## As<sub>2</sub>SSeCl<sub>2</sub> (P2<sub>1</sub>/m)
HSE06@PBE results
calculated energy gap: 1.96 eV